We ran AM05 on CdCu$_2$GeS$_3$Se (Cm) (remark: doubtful: it includes the strain energy of another functional's geometry) and found that its energy of formation is -0.35 eV per atom.
We ran r²SCAN+D4 on Cu6InAl (P-6m2) and found that its energy of formation is -0.08 eV per atom.
We ran r2SCAN meta-GGA on PdTl$_2$O$_2$ (Cmc2$_1$) and found that its energy of formation is -0.61 eV per atom.
We ran DFT (PBEsol) on Li4SSe (R-3m) and found that its energy of formation is -1.31 eV per atom.
We ran PET-MAD-S 1.6 (machine-learned potential) on Sr2SnS4 (P21/m) and found that its energy of formation is -1.63 eV per atom.
We ran DFT-LDA on Ag2GeTeO6 (R3) (remark: doubtful: it includes the strain energy of another functional's geometry) and found that its energy of formation is -1.17 eV per atom.
We ran MACE-MPA-0 (machine-learned potential) on FeRbTe$_2$ (C2/c) and found that its energy of formation is -0.42 eV per atom.
When BiNb$_2$Na$_3$O$_9$ (P$\bar{3}$m1) is calculated with optB88-vdW, the energy of formation is -2.29 eV per atom.